DFT results

ordered Sn₀.₂₅Ge₀.₂₅Si₀.₅O₂ (P1), +1.6% [001] uniaxial strain, lateral dimensions fixed
functional: rigid-ion Morse (force field)
energy difference ΔE with respect to the unstrained lattice: 2.542 meV atom⁻¹
uniaxial stress (+ tensile, − compressive): 2.843 GPa

ordered Mg₀.₅Zn₀.₅O (I4₁/amd), +1% [100] uniaxial strain, lateral dimensions fixed
functional: PBEsol
energy difference ΔE with respect to the unstrained lattice: 0.663 meV atom⁻¹
uniaxial stress (+ tensile, − compressive): 2.587 GPa